Simulation summary

Q: What does HSE06 give for orthorhombic K₂AuAs (space group Cmcm, no. 63)?
A: The theoretical E_gap is 1.51 eV.